## hexagonal lanthanum sesquioxide, Si–Y defect pair (Si(La)–Y(La)), charge 0, spin 1/2, about Cs symmetry, nucleus: La with 7 O at 2.37 to 2.75 Å, 7.0 Å from the atom with the most spin
HSE06 hybrid DFT results
remark: this charge is never the stable one; the isotropic part lacks core polarization
isotropic hyperfine constant a_iso of ¹³⁹La: 12.2 MHz
lanthanum-139 axial hyperfine parameter b (with A∥ = a + 2b): -0.26 MHz